DFT results

Q: What does DFT-HSE06 give for PtPdGeSi [Pmc2₁]?
A: The computed band gap E_g is 0.00 eV.

Task: estimate the DFT-r2SCAN result for SnRbSe₂F [P2₁/m].
Answer: length of lattice vector a 8.113 Å, unit-cell edge length b 3.897 Å, unit-cell parameter c 8.808 Å, density 4.746 g/cm³, mean nearest-neighbor separation 2.450 Å and lattice angle β of the conventional cell 106.7 degrees